First-principles data

When monoclinic KAu3S2 (C2/m) (uniaxial [001] strain of +1.5%) is calculated with r2SCAN, the electron band mass is 0.38 m0.
We ran PBEsol on orthorhombic IrNiGeSi (Pmn21) (sheared by +3% between the [010] and [001] axes) and found that its electronic density of states near the Fermi level (within about 0.2 eV) is 0.191 states/eV per atom, its energy difference ΔE with respect to the unstrained lattice is 5.241 meV/atom and its shear stress is 4.037 GPa.
When a sheet of WMoS4 (+2% uniaxial strain along a shortest lattice vector, other dimensions held) is calculated with HSE06@PBE, the calculated direct band gap is 2.279 eV.
When tetragonal lithium zinc phosphate (I-4) is calculated with PET-OMat-S (machine-learned potential), the VRH shear modulus G is 28.03 GPa, the Young's modulus E in the Hill approximation is 73.15 GPa, the single-crystal elastic constant C11 is 90.22 GPa, the single-crystal elastic constant C12 is 37.07 GPa, the single-crystal elastic constant C13 is 55.66 GPa and the single-crystal elastic constant C33 is 88.43 GPa.
We ran PBEsol on tetragonal ZrNbO4 (P-4m2) ((001) in-plane biaxial strain of +1.5%) (remark: doubtful: the average over energy may be far from the value at the Fermi level itself, and can even change the other way) and found that its electronic density of states near the Fermi level (within about 0.2 eV) is 0.637 states/eV per atom.
We ran PBEsol on rhombohedral Ta5NbN6 (R3) and found that its electronic density of states near the Fermi level (within about 0.4 eV) is 0.257 states/eV per atom.
We ran PBE+D3 on MgGeSn2N4 (C2) (+1.5% shear strain between [001] and [010]) (remark: doubtful: the cell isn't fully relaxed) and found that its harmonic mean of the directional hole effective masses is 0.804 m0, its energy difference ΔE with respect to the unstrained lattice is 0.380 meV/atom and its shear stress is 0.525 GPa.
When rhombohedral vanadium sesquioxide (2 GPa) is calculated with PBE (remark: doubtful), the electronic density of states near the Fermi level (within about 0.2 eV) is 0.248 states/eV per atom and the spin polarisation near the Fermi level is 30.54 %.